With PBE, we obtain for Li4Ta5Os4Al3 (space group P-43m) a volume of 15.1 Å³ per atom.
With PBE, we obtain for CsSrPS4 (space group P21) a density of 2.96 g/cm³ and an energy above competing phases of -68 meV/atom.
With r2SCAN, we obtain for ordered Sr0.25Ca0.75B4O7 (space group Pm) an energy of formation of -2.80 eV per atom.
Calculations on Sc3Fe4AlGe (space group I212121) with r2SCAN yield a largest atomic moment of 2.53 μB, a magnetisation of 0.59 T, a size of the spin polarisation at Fermi level of 27 % and a lead of parallel spins over the best other order of 17.4 meV per magnetic atom.
Calculations on Sr3PbMn4O12 (space group Im-3m) with r2SCAN+U yield a net moment of 0.00 μB per atom.
Calculations on Fe2Ga5Ge (space group Pnnm) with r2SCAN yield a density of 7.09 g/cm³, an energy above competing phases of 51 meV/atom, a cohesive energy of 3.47 eV/atom and a states at Fermi level of 0.12 per eV per atom.
Calculations on Na4SnSe4 (space group P-42_1c) with HSE06 yield a calculated least direct gap of 2.46 eV.
Calculations on HfTaRh2 (space group P4/mmm) with PBE yield a net moment of 0.00 μB per atom.
With r2SCAN, we obtain for MnClF2 (space group P4/mmm) a density of 3.10 g/cm³, an energy above competing phases of 53 meV/atom, a cohesive energy of 3.86 eV/atom and a states at Fermi level of 0.15 per eV per atom.
With r2SCAN+U, we obtain for Li2CuCo2O6 (space group C2/m) a calculated least direct gap of 0.61 eV.
Calculations on Ca2HgGe (space group Fm-3m) with r2SCAN yield a density of 5.82 g/cm³, an energy above competing phases of 9 meV/atom and a cohesive energy of 2.80 eV/atom.
Calculations on Fe8Si3O16 (space group Cm) with r2SCAN+U yield a largest atomic moment of 3.85 μB, a magnetisation of 0.33 T and a lead of parallel spins over the best other order of -84 meV per magnetic atom.